Calculated properties

With r2SCAN, we obtain for Co diffusion along the bcc Nb Σ5[001](310) STGB (remark: this method missed its lab check; metastable, as the host can rebuild around the defect) an energy barrier for Co interstitial or interstitialcy migration along [001] of 0.05 eV and an energy barrier for Co interstitial or interstitialcy migration along [1-30] of 0.05 eV.